First-principles data

Formula & Symmetry & Case & Functional & Remark & Effective mass of electrons [m₀] \\
\hline
Ag2BiO3 & Pc & +3.38% shear strain between [100] and [010] & DFT-r2SCAN & - & 1.86 \\
As3 B2 Ga1 & Imm2 & +1% biaxial strain in the (001) plane, other dimensions held & revPBE & - & 0.29 \\
ordered MgS₀.₅Te₀.₅ & P4/mmm & at 2 GPa & DFT-r2SCAN & - & 0.28 \\
lead titanium tin oxide PbTi₂SnO₆ & P4mm & +0.75% biaxial strain in the (110) plane & DFT-r2SCAN & doubtful & 1.06 \\
tin zirconium selenide SnZrSe₄ & I-4 & - & GLLB-SC & - & 0.62 \\
strontium hafnium titanium oxide Sr₂HfTiO₆ & Pmm2 & - & PBEsol+U & - & 1.63 \\
calcium zinc oxide Ca₅ZnO₆ & P-6m2 & +1.5% biaxial strain in the (0001) plane & PBE+D3 & - & 0.47 \\
ordered Ga₀.₅Al₀.₅N & Pmc2₁ & -1% uniaxial strain along [010] & DFT-r2SCAN & - & 0.26 \\
SnGe2SiO8 & Pm & -3% uniaxial strain along [010] & rSCAN & - & 0.30 \\
lanthanum scandium aluminum oxide La₂ScAlO₆ & P4/mmm & - & DFT-PBEsol & - & 0.58 \\
RbSO₂F (rubidium fluorosulfite) & P2₁/m & -1% biaxial strain in the (001) plane & mBJ & doubtful & 1.81 \\
ordered MoSe₁.₅Te₀.₅ & Pmn2₁ & - & PBE+D3(BJ) & doubtful & 0.50 \\
ordered Ge₀.₇₅Si₀.₂₅O₂ & R-3 & - & DFT-PBEsol & - & 0.21 \\
PbSi9 & I-4 & - & DFT-PBEsol & - & 0.26 \\
lead titanium tin oxide Pb₂TiSnO₆ & Pmm2 & +1% uniaxial strain along [100] & DFT-PBE & - & 0.60 \\
YSc2GaN4 & C2/m & - & DFT-PBEsol & - & 0.23 \\
SnWO5 & Pm & - & DFT (LDA) & - & 0.49 \\
yttrium scandium nitride YSc₂N₃ & P-3m1 & - & r²SCAN+rVV10 & - & 0.22 \\
TiSi2O6 & C2 & - & rVV10 & doubtful & 8.05 \\
ordered AlAs₀.₂₅Sb₀.₇₅ & I-42m & +2.4% biaxial strain in the (001) plane, other dimensions held & SCAN & - & 0.15 \\
ordered CdS₀.₅Se₀.₅ & Cm & - & DFT-r2SCAN & - & 0.12 \\
LaAlO₃ (lanthanum aluminate) & Imma & at 1.5 GPa & DFT-PBE & - & 0.64 \\
In4P3As & Amm2 & - & DFT-r2SCAN & - & 0.06 \\
Ge2 Sb1 Sc1 Te5 & P3m1 & -1.5% biaxial strain in the (0001) plane & DFT-r2SCAN & - & 0.17 \\